Relaxed structures from a DFT study of Ruddlesden-Popper Sr5Ti4O13 with 2 K for Sr and 2 Ta for Ti in 2 formula units; lowest arrangement found, stress-free

They can include metastable forms, forms that only their symmetry keeps from distorting, and reference structures, such as a clean host or a free molecule. Many lattices were held, and may come from another functional. Learned potentials proposed many of the starting structures, and made any amorphous part.

A crystal, started in the Ruddlesden–Popper n = 4 structure (2 K, 26 O, 8 Sr, 2 Ta and 6 Ti atoms), loosely relaxed in PBEsol with the lattice free:
44
Lattice="3.8962 3.8964 0.0001 3.8964 -3.8966 0.0007 -1.9499 -1.9469 -18.3144" pbc="T T T"
O 1.588 -3.896 -16.37
O 3.892 -2.308 -16.365
O 0 -1.592 -16.369
O 2.304 -0.004 -16.364
Ta 1.946 1.946 -16.36
Ti 1.945 -1.951 -16.297
O 1.944 -1.952 -14.464
O 1.947 1.95 -14.383
Sr -0.002 -0.002 -14.252
Sr 3.895 -0.001 -14.251
O 1.972 -3.888 -12.456
O 0.007 -1.975 -12.456
O 3.884 -1.924 -12.458
O 1.92 -0.011 -12.459
Ti 1.946 -1.949 -12.158
Ta 1.946 1.947 -12.199
O 1.947 -1.948 -10.38
K -0.003 -0.001 -10.391
K 3.894 -0.001 -10.381
O 1.944 1.946 -10.322
O -0.005 -0.009 -7.85
Sr 1.943 -1.95 -7.765
O 3.903 0.001 -7.831
Sr 5.841 -1.947 -7.749
Ti 3.892 -3.898 -5.992
Ti 3.893 -0.001 -5.959
O 3.772 -1.954 -5.9
O 5.847 -0.126 -5.887
O 1.944 0.12 -5.898
O 4.02 1.948 -5.89
Sr 1.945 -1.951 -3.961
Sr 1.945 1.945 -3.958
O 0.005 0.002 -3.932
O 3.892 -0.008 -3.919
Ti -0.004 -0.004 -2.074
O 4.037 -1.957 -1.974
O 1.942 -0.143 -1.975
Ti 3.892 -0.005 -1.993
O 5.851 0.137 -1.982
O 3.756 1.951 -1.983
Sr 1.945 -1.954 -0.122
Sr 1.947 1.945 -0.122
O 3.899 0.001 -0.019
O 3.893 3.89 -0.013

A crystal, started in the Ruddlesden–Popper n = 4 structure (KSr4TaTi3O13), loosely relaxed in PBEsol with the lattice free:
{"group": "C2", "cell": {"a": 5.511, "b": 36.59, "c": 5.512, "beta": 90.0}, "sites": [["K", "2a", 0, 0.288, 0], ["K", "2b", 0, 0.7884, 0.5], ["O", "2a", 0, 0.0049, 0], ["O", "2a", 0, 0.1106, 0], ["O", "2a", 0, 0.218, 0], ["O", "2a", 0, 0.7859, 0], ["O", "2a", 0, 0.8967, 0], ["O", "2b", 0, 0.2871, 0.5], ["O", "2b", 0, 0.3969, 0.5], ["O", "2b", 0, 0.5039, 0.5], ["O", "2b", 0, 0.6113, 0.5], ["O", "2b", 0, 0.7186, 0.5], ["O", "4c", 0.2034, 0.0577, 0.295], ["O", "4c", 0.2049, 0.5577, 0.2034], ["O", "4c", 0.2362, 0.6651, 0.7629], ["O", "4c", 0.237, 0.1652, 0.7362], ["O", "4c", 0.2388, 0.9504, 0.7397], ["O", "4c", 0.2397, 0.4504, 0.7612], ["O", "4c", 0.2475, 0.3441, 0.2501], ["O", "4c", 0.2499, 0.3441, 0.7475], ["Sr", "2a", 0, 0.394, 0], ["Sr", "2a", 0, 0.4996, 0], ["Sr", "2a", 0, 0.6137, 0], ["Sr", "2a", 0, 0.7165, 0], ["Sr", "2b", 0, 0.1138, 0.5], ["Sr", "2b", 0, 0.217, 0.5], ["Sr", "2b", 0, 0.894, 0.5], ["Sr", "2b", 0, 0.9996, 0.5], ["Ta", "2a", 0, 0.8374, 0], ["Ta", "2b", 0, 0.5572, 0.5], ["Ti", "2a", 0, 0.0571, 0], ["Ti", "2a", 0, 0.167, 0], ["Ti", "2a", 0, 0.9479, 0], ["Ti", "2b", 0, 0.336, 0.5], ["Ti", "2b", 0, 0.4462, 0.5], ["Ti", "2b", 0, 0.6681, 0.5]]}

A crystal, started in the Ruddlesden–Popper n = 4 structure (KSr4TaTi3O13), loosely relaxed in PBEsol with the lattice free:
{"group": "C2/c", "cell": {"a": 5.496, "b": 36.936, "c": 5.497, "beta": 90.03}, "sites": [["K", "4e", 0, 0.4655, 0.25], ["O", "4e", 0, 0.0325, 0.75], ["O", "4e", 0, 0.1437, 0.75], ["O", "4e", 0, 0.2504, 0.75], ["O", "4e", 0, 0.3571, 0.75], ["O", "4e", 0, 0.4648, 0.75], ["O", "8f", 0.2047, 0.1964, 0.0417], ["O", "8f", 0.2083, 0.3038, 0.4549], ["O", "8f", 0.2421, 0.089, 0.4953], ["O", "8f", 0.2467, 0.089, 0.0001], ["Sr", "4e", 0, 0.037, 0.25], ["Sr", "4e", 0, 0.1369, 0.25], ["Sr", "4e", 0, 0.2501, 0.25], ["Sr", "4e", 0, 0.3644, 0.25], ["Ta", "4e", 0, 0.3048, 0.75], ["Ti", "4e", 0, 0.0823, 0.75], ["Ti", "4e", 0, 0.1926, 0.75], ["Ti", "4e", 0, 0.4167, 0.75]]}

A crystal, started in the Ruddlesden–Popper n = 4 structure (KSr4TaTi3O13), loosely relaxed in PBEsol with the lattice free:
{"group": "Cc", "cell": {"a": 36.414, "b": 5.529, "c": 5.527, "beta": 90.02}, "sites": [["K", "4a", 0.4681, 0.2493, 0.9991], ["O", "4a", 0.0371, 0.267, 0.5018], ["O", "4a", 0.0886, 0.0121, 0.7638], ["O", "4a", 0.0921, 0.4877, 0.2395], ["O", "4a", 0.1442, 0.2329, 0.5034], ["O", "4a", 0.1959, 0.4834, 0.7702], ["O", "4a", 0.1993, 0.0168, 0.2368], ["O", "4a", 0.251, 0.2647, 0.5043], ["O", "4a", 0.303, 0.0131, 0.7661], ["O", "4a", 0.3056, 0.4868, 0.2396], ["O", "4a", 0.3579, 0.2403, 0.5022], ["O", "4a", 0.4096, 0.4674, 0.7829], ["O", "4a", 0.411, 0.0333, 0.2169], ["O", "4a", 0.4671, 0.2542, 0.5008], ["Sr", "4a", 0.0395, 0.2545, 0], ["Sr", "4a", 0.1436, 0.2493, 0.995], ["Sr", "4a", 0.2496, 0.2504, 0.9923], ["Sr", "4a", 0.3544, 0.2484, 0.9967], ["Ta", "4a", 0.415, 0.25, 0.4995], ["Ti", "4a", 0.0883, 0.2499, 0.4975], ["Ti", "4a", 0.196, 0.2501, 0.4907], ["Ti", "4a", 0.3032, 0.2504, 0.4925]]}

A crystal, started in the Ruddlesden–Popper n = 4 structure (KSr4TaTi3O13), loosely relaxed in PBEsol with the lattice free:
{"group": "C2", "cell": {"a": 5.507, "b": 36.699, "c": 5.51, "beta": 90.05}, "sites": [["K", "2a", 0, 0.7155, 0], ["K", "2b", 0, 0.7844, 0.5], ["O", "2a", 0, 0.0003, 0], ["O", "2a", 0, 0.1076, 0], ["O", "2a", 0, 0.2178, 0], ["O", "2a", 0, 0.7868, 0], ["O", "2a", 0, 0.8938, 0], ["O", "2b", 0, 0.2838, 0.5], ["O", "2b", 0, 0.3929, 0.5], ["O", "2b", 0, 0.4998, 0.5], ["O", "2b", 0, 0.6062, 0.5], ["O", "2b", 0, 0.7151, 0.5], ["O", "4c", 0.2042, 0.5537, 0.2068], ["O", "4c", 0.2068, 0.0535, 0.296], ["O", "4c", 0.2182, 0.3397, 0.2161], ["O", "4c", 0.2239, 0.8407, 0.2737], ["O", "4c", 0.2309, 0.4467, 0.7689], ["O", "4c", 0.231, 0.9466, 0.7307], ["O", "4c", 0.2421, 0.1612, 0.7444], ["O", "4c", 0.2474, 0.1611, 0.2504], ["Sr", "2a", 0, 0.286, 0], ["Sr", "2a", 0, 0.3942, 0], ["Sr", "2a", 0, 0.4984, 0], ["Sr", "2a", 0, 0.6138, 0], ["Sr", "2b", 0, 0.1125, 0.5], ["Sr", "2b", 0, 0.2126, 0.5], ["Sr", "2b", 0, 0.8941, 0.5], ["Sr", "2b", 0, 0.9982, 0.5], ["Ta", "2a", 0, 0.0549, 0], ["Ta", "2b", 0, 0.3374, 0.5], ["Ti", "2a", 0, 0.1671, 0], ["Ti", "2a", 0, 0.8355, 0], ["Ti", "2a", 0, 0.9443, 0], ["Ti", "2b", 0, 0.4481, 0.5], ["Ti", "2b", 0, 0.5565, 0.5], ["Ti", "2b", 0, 0.6666, 0.5]]}

A crystal, started in the Ruddlesden–Popper n = 4 structure (KSr4TaTi3O13), relaxed in PBEsol with the lattice free:
{"group": "C2", "cell": {"a": 5.512, "b": 36.563, "c": 5.512, "beta": 90.0}, "sites": [["K", "2a", 0, 0.215, 0], ["K", "2b", 0, 0.7151, 0.5], ["O", "2a", 0, 0.2847, 0], ["O", "2a", 0, 0.3918, 0], ["O", "2a", 0, 0.4985, 0], ["O", "2a", 0, 0.6058, 0], ["O", "2a", 0, 0.7159, 0], ["O", "2b", 0, 0.1053, 0.5], ["O", "2b", 0, 0.2168, 0.5], ["O", "2b", 0, 0.7849, 0.5], ["O", "2b", 0, 0.892, 0.5], ["O", "2b", 0, 0.9992, 0.5], ["O", "4c", 0.2037, 0.0522, 0.2062], ["O", "4c", 0.2062, 0.5522, 0.2963], ["O", "4c", 0.2325, 0.4451, 0.7329], ["O", "4c", 0.2329, 0.9451, 0.7675], ["O", "4c", 0.2345, 0.3381, 0.2653], ["O", "4c", 0.2347, 0.838, 0.2344], ["O", "4c", 0.2454, 0.6589, 0.7482], ["O", "4c", 0.2482, 0.1589, 0.7546], ["Sr", "2a", 0, 0.11, 0], ["Sr", "2a", 0, 0.7866, 0], ["Sr", "2a", 0, 0.8908, 0], ["Sr", "2a", 0, 0.9958, 0], ["Sr", "2b", 0, 0.2869, 0.5], ["Sr", "2b", 0, 0.3908, 0.5], ["Sr", "2b", 0, 0.4958, 0.5], ["Sr", "2b", 0, 0.61, 0.5], ["Ta", "2a", 0, 0.5532, 0], ["Ta", "2b", 0, 0.1653, 0.5], ["Ti", "2a", 0, 0.3354, 0], ["Ti", "2a", 0, 0.4429, 0], ["Ti", "2a", 0, 0.6671, 0], ["Ti", "2b", 0, 0.0528, 0.5], ["Ti", "2b", 0, 0.8358, 0.5], ["Ti", "2b", 0, 0.9439, 0.5]]}

A crystal, started in the Ruddlesden–Popper n = 4 structure (KSr4TaTi3O13), relaxed in r2SCAN+rVV10 with the lattice free:
{"group": "C2", "cell": {"a": 5.521, "b": 36.58, "c": 5.521, "beta": 90.0}, "sites": [["K", "2a", 0, 0.2149, 0], ["K", "2b", 0, 0.715, 0.5], ["O", "2a", 0, 0.2846, 0], ["O", "2a", 0, 0.3918, 0], ["O", "2a", 0, 0.4986, 0], ["O", "2a", 0, 0.6058, 0], ["O", "2a", 0, 0.7159, 0], ["O", "2b", 0, 0.1054, 0.5], ["O", "2b", 0, 0.2168, 0.5], ["O", "2b", 0, 0.7848, 0.5], ["O", "2b", 0, 0.8921, 0.5], ["O", "2b", 0, 0.9993, 0.5], ["O", "4c", 0.2068, 0.0522, 0.2089], ["O", "4c", 0.2089, 0.5523, 0.2932], ["O", "4c", 0.2387, 0.4452, 0.739], ["O", "4c", 0.2391, 0.9452, 0.7613], ["O", "4c", 0.2437, 0.338, 0.256], ["O", "4c", 0.244, 0.838, 0.2437], ["O", "4c", 0.2463, 0.6591, 0.7486], ["O", "4c", 0.2486, 0.1591, 0.7537], ["Sr", "2a", 0, 0.1099, 0], ["Sr", "2a", 0, 0.7863, 0], ["Sr", "2a", 0, 0.8906, 0], ["Sr", "2a", 0, 0.9958, 0], ["Sr", "2b", 0, 0.2866, 0.5], ["Sr", "2b", 0, 0.3906, 0.5], ["Sr", "2b", 0, 0.4958, 0.5], ["Sr", "2b", 0, 0.6099, 0.5], ["Ta", "2a", 0, 0.5533, 0], ["Ta", "2b", 0, 0.1653, 0.5], ["Ti", "2a", 0, 0.3354, 0], ["Ti", "2a", 0, 0.4429, 0], ["Ti", "2a", 0, 0.6672, 0], ["Ti", "2b", 0, 0.0528, 0.5], ["Ti", "2b", 0, 0.8357, 0.5], ["Ti", "2b", 0, 0.9438, 0.5]]}

A crystal, started in the Ruddlesden–Popper n = 4 structure (KSr4TaTi3O13), relaxed in LDA with the lattice free:
{"group": "C2", "cell": {"a": 5.459, "b": 36.198, "c": 5.46, "beta": 90.0}, "sites": [["K", "2a", 0, 0.215, 0], ["K", "2b", 0, 0.7151, 0.5], ["O", "2a", 0, 0.2842, 0], ["O", "2a", 0, 0.3915, 0], ["O", "2a", 0, 0.4985, 0], ["O", "2a", 0, 0.6063, 0], ["O", "2a", 0, 0.7164, 0], ["O", "2b", 0, 0.1056, 0.5], ["O", "2b", 0, 0.2174, 0.5], ["O", "2b", 0, 0.7845, 0.5], ["O", "2b", 0, 0.8918, 0.5], ["O", "2b", 0, 0.9992, 0.5], ["O", "4c", 0.2, 0.0523, 0.2032], ["O", "4c", 0.2032, 0.5523, 0.3], ["O", "4c", 0.2305, 0.4451, 0.7309], ["O", "4c", 0.2309, 0.9451, 0.7695], ["O", "4c", 0.2338, 0.338, 0.2659], ["O", "4c", 0.2341, 0.8379, 0.2338], ["O", "4c", 0.2442, 0.659, 0.748], ["O", "4c", 0.248, 0.159, 0.7558], ["Sr", "2a", 0, 0.1102, 0], ["Sr", "2a", 0, 0.7862, 0], ["Sr", "2a", 0, 0.8904, 0], ["Sr", "2a", 0, 0.9957, 0], ["Sr", "2b", 0, 0.2866, 0.5], ["Sr", "2b", 0, 0.3905, 0.5], ["Sr", "2b", 0, 0.4957, 0.5], ["Sr", "2b", 0, 0.6102, 0.5], ["Ta", "2a", 0, 0.5534, 0], ["Ta", "2b", 0, 0.1655, 0.5], ["Ti", "2a", 0, 0.3352, 0], ["Ti", "2a", 0, 0.4428, 0], ["Ti", "2a", 0, 0.6673, 0], ["Ti", "2b", 0, 0.0529, 0.5], ["Ti", "2b", 0, 0.8356, 0.5], ["Ti", "2b", 0, 0.9438, 0.5]]}
